crystal  symmetry  case  theory  result
rhombohedral Au2Ni3Sn2  R-3m, no. 166  neutral Ni vacancy (V(Ni)) (14-fold site), 28-atom host supercell  HSE03  density of states within about 0.4 eV of the Fermi energy 0.364 states/eV per atom
orthorhombic Zr4CN2  Imma, no. 74  -  GGA-PBEsol  density of states within about 0.4 eV of the Fermi energy 0.325 states/eV per atom; energy relative to the composition-weighted average of Zr4N3 and Zr4C3 in their Cmmm forms -17.12 meV/atom